Computed values

Within r²SCAN, Sr2Rh3Sb2 [C2/m, #12] is found to have a calculated electronic band gap Eg with SOC included of 0.00 eV.
Within r²SCAN, NbRu4Sn3 [I4/mmm, #139] is found to have a calculated electronic band gap Eg with SOC included of 0.00 eV.
Within r²SCAN, Ta2GeC [P63/mmc, #194] is found to have a calculated electronic band gap Eg with SOC included of 0.00 eV.
Ba2Sr3CaMg2Si4O16 [P3m1, #156] was studied in HSE06, where its calculated electronic band gap Eg with SOC included equals 6.64 eV.
MgHf6In [P4/mmm, #123] was studied in r²SCAN, where its calculated electronic band gap Eg with SOC included equals 0.00 eV.
Within r²SCAN, LiPuIr [P4/nmm] is found to have a calculated electronic band gap Eg with SOC included of 0.00 eV.
Within r²SCAN, WMo4Cr [P4/mmm, #123] is found to have a calculated electronic band gap Eg with SOC included of 0.00 eV.
Within r²SCAN, Hf2ZrIr [P4/mmm] is found to have a calculated electronic band gap Eg with SOC included of 0.00 eV.
Within r2SCAN+U, Ra2YCr3O8 [P4/mmm, #123] is found to have a calculated electronic band gap Eg with SOC included of 0.00 eV.
Within r²SCAN, Ce3Os4Ge13 [P42mc, #105] is found to have a calculated electronic band gap Eg with SOC included of 0.00 eV.
ScPd9Au2 [P4/mmm, #123] was studied in r²SCAN, where its calculated electronic band gap Eg with SOC included equals 0.00 eV.
Within r²SCAN, Au7Sn [C2/m, #12] is found to have a calculated electronic band gap Eg with SOC included of 0.00 eV.
Zn5Bi [P6/mmm, #191] was studied in r²SCAN, where its calculated electronic band gap Eg with SOC included equals 0.00 eV.
Within r²SCAN, PtAu2 [C2/m, #12] is found to have a calculated electronic band gap Eg with SOC included of 0.00 eV.
Sc2HfAg [P4/mmm, #123] was studied in r²SCAN, where its calculated electronic band gap Eg with SOC included equals 0.00 eV.
Within r²SCAN, Cu6SnGe [Pmm2, #25] is found to have a calculated electronic band gap Eg with SOC included of 0.00 eV.
Hf2Fe3Sn [P63/mmc, #194] was studied in r²SCAN, where its calculated electronic band gap Eg with SOC included equals 0.00 eV.
BaAt3 [P21/m, #11] was studied in HSE06, where its calculated electronic band gap Eg with SOC included equals 0.00 eV.
Within r²SCAN, CaAu2Zn3 [P6/mmm] is found to have a calculated electronic band gap Eg with SOC included of 0.00 eV.
Within r²SCAN, VWAl [Cmcm, #63] is found to have a calculated electronic band gap Eg with SOC included of 0.00 eV.
Within HSE06, Ta2S [Pbcm, #57] is found to have a calculated electronic band gap Eg with SOC included of 0.00 eV.
Within HSE06, LaIn3Bi2 [C2/c, #15] is found to have a calculated electronic band gap Eg with SOC included of 0.00 eV.
Within r²SCAN, TiIr6Al5 [Immm] is found to have a calculated electronic band gap Eg with SOC included of 0.00 eV.
Pu7SeBr12 [R-3, #148] was studied in r2SCAN+U, where its calculated electronic band gap Eg with SOC included equals 0.08 eV.
PbMn5Br12 [C2/m] was studied in r2SCAN+U+rVV10, where its calculated electronic band gap Eg with SOC included equals 3.32 eV.
Sc5TeSe4 [Immm, #71] was studied in r²SCAN, where its calculated electronic band gap Eg with SOC included equals 0.00 eV.
Within r²SCAN, NaNpPd2P2 [P-3m1, #164] is found to have a calculated electronic band gap Eg with SOC included of 0.00 eV.
Hf3FeNi2 [Cmmm, #65] was studied in r²SCAN, where its calculated electronic band gap Eg with SOC included equals 0.00 eV.
GaSnBiTe [R3m, #160] was studied in r2SCAN+rVV10, where its calculated electronic band gap Eg with SOC included equals 0.00 eV.
Within r²SCAN, ZnGa6Sn [P-1, #2] is found to have a calculated electronic band gap Eg with SOC included of 0.00 eV.
Within r²SCAN, Mn3Pd2Au [P4/mmm, #123] is found to have a calculated electronic band gap Eg with SOC included of 0.00 eV.
Within r2SCAN+rVV10, La4RhTe2Se [P2/m, #10] is found to have a calculated electronic band gap Eg with SOC included of 0.00 eV.